Simulation summary

A surface O atom (bonded to Si, and to Zr of the adsorbate; 0.2 Å below the adsorbate-free surface's top heavy atom) beside the adsorbed product of the step O-H* + ZrCp(NMe2)3 → O-Zr(C5H5)(NMe2)2* + HNMe2 on α-cristobalite SiO2(101) with 4.9 single silanols per nm² (coverage 0.61 per nm²) was studied in HSE06 ΔSCF on r2SCAN+rVV10 geometries (remark: its lab check passed, but had no case like this; the product may have lower forms), where its O 1s BE (vs. E$_{vac}$ of the adsorbate-free surface, one-point calibration to experiment) equals 536.36 eV and its binding energy offset of the oxygen 1s photoemission peak from the substrate's own peak equals -1.60 eV.
an isolated pair of neutral Ne and Te atoms (lowest electronic state found, relative to the separate atoms) was studied in scalar-relativistic Hartree-Fock (remark: not checked against measurements), where its interatomic potential energy U(r) at r = 1.8 Å equals 4.363 eV, its interatomic potential energy U(r) at r = 2 Å equals 2.790 eV, its interatomic potential energy U(r) at r = 2.2 Å equals 1.557 eV, its interatomic potential energy U(r) at r = 2.4 Å equals 0.861 eV, its interatomic potential energy U(r) at r = 2.6 Å equals 0.471 eV and its interatomic potential energy U(r) at r = 2.8 Å equals 0.255 eV.
Within DFT (r2SCAN), F segregated at the Σ7 (321)[-111] symmetric tilt grain boundary in fcc Ir (solute replacing Ir at 2.6 Å from the GB plane, coverage of 1 atom per 0.83 nm²) (remark: this method missed its lab check) is found to have a segregation energy from substitutional solution in bulk iridium (negative when the solute is bound) of -0.86 eV.
Within r2SCAN on r2SCAN+rVV10 geometries, the reaction Si-O + H2O → Si-OH + H-O of one molecule with one Si-O bond in organosilicate glass (SiCOH) with two methyl groups to three Si (modelled as Si27C18O45H54) (at one 1.62 Å bond picked as typical, with the attacked Si bonded to 3 O and 1 C, and the leaving O to 2 Si at an angle of 150° to the bond) (remark: the same calculation in r2SCAN+rVV10 missed its lab check on reaction energies; the glass is a bond-switching model) is found to have an energy of reaction from the separated gas molecule and glass, negative when energetically favored of 0.23 eV.
Within DFT (PBEsol), layered hexagonal (held flat) AlN with Zn on 8.33% of the cation sites and Hf on 8.33% of the cation sites (stress-free, one quasi-random Al40Zn4Hf4N48 cell) (remark: not checked against measurements) is found to have a total energy difference with respect to the wurtzite phase of 153.6 meV per formula unit.
The reaction AlEt3 → C6H14Al* + H* (by C-H scission; AlEt3 = triethylaluminium) on clean Cu(111) (A = 0.88 nm² per cell) was studied in RPBE//r2SCAN+rVV10 (remark: not checked against measurements), where its reaction energy to the adsorbed products relative to the separated reactants (annealed surface) equals 1.19 eV.
Si (Fd-3m) substitutionally doped with 1.5×10²¹ cm⁻³ Te (3.12 at.%) (neutral dopants arranged periodically, fixed undoped r2SCAN cell, without spin-orbit interaction) was studied in LAK on r2SCAN geometries (remark: not checked against measurements), where its ΔE of the lowest split CBM level (doped minus undoped) equals -0.342 eV, its unfolded spectral weight of the lowest component of the split conduction band minimum equals 71 %, its shift with doping of the next-to-lowest level of the split conduction band minimum (CBM) equals 0.169 eV and its Bloch spectral weight of the next-to-lowest level of the split CB edge equals 23 %.
H$_{2}$O adsorbed on the silicon-terminated (112) face of tetragonal MoSi$_{2}$ already covered with 7.3 oxygen atoms per square nanometer (in-plane cell area 1.24 nm²) was studied in rev-vdW-DF2 (remark: this method missed its lab check on clean surfaces; the surface itself rearranges; the layer rearranges into a lower form than its reference; the layer has a lower arrangement that the search missed; may include a further rebuilding of the surface), where its E$_{ad}$ (negative = bound) equals -0.78 eV and its change in adsorbate binding energy from the clean surface (positive = weakened, negative = strengthened) equals -0.34 eV.
Within optB88-vdW//rev-vdW-DF2, the (011) surface of PtSi in Pnma (outer planes as cut: Si2/Si2/Pt2/Pt2 at depths of 0.0/1.0/1.9/2.2 Å, axes: 5.7 × 3.6 × 6.0 Å) (remark: not checked against measurements; the surface reconstructs far from this termination) is found to have a WF of 4.46 eV. As measured, PtSi (Pnma) has a work function of 4.97 eV.
Within harmonic transition-state theory on optB88-vdW//rev-vdW-DF2, the reaction Al(acac)I2* → Al(acac)I* + I* on Al/Rh-terminated RhAl(110) (acac: acetylacetonate) (remark: the same calculation in rev-vdW-DF2 missed its lab check on barriers; the barrier may be too low, as DFT didn't follow the whole path) is found to have a log10 of the probability of reaction per surface impingement from the gas at 300 °C of 0.0.
Within r2SCAN-D4//PBE0-D3(BJ), the gas-phase reaction [SrF2]2 → 2 SrF2 (remark: not checked against measurements) is found to have a dissociation enthalpy (T = 298 K) of 274.4 kJ mol⁻¹.
the reaction Ni(tmeda)Cl2(g) + H2(g) → Ni(s) + tmeda(g) + 2 HCl(g) (tmeda: tetramethylethylenediamine) was studied in ωB97M(2) with measured sublimation enthalpies (remark: the same calculation in ωB97M-V missed its lab check), where its 298 K reaction enthalpy equals 1.45 eV.